| formula | symmetry | method | result |
|---|---|---|---|
| lithium gadolinium rhodium oxide (LiGd₂RhO₆) | P2₁/c | r2SCAN | oxygen 2p occupation number per atom 4.9; occupied O 2p band centre relative to E_F -2.94 eV |
| C₈H₂₄InPSi₂ | P1̄ | r²SCAN+rVV10 | indium 5s occupation number per atom 1.0; band center ε_5s − E_VBM of occupied In states -4.41 eV; indium 5p occupation number per atom 1.5; silicon 3p occupation number per atom 2.0; carbon 2p occupation number per atom 3.7; band center ε_2p − E_VBM of occupied C states -4.05 eV |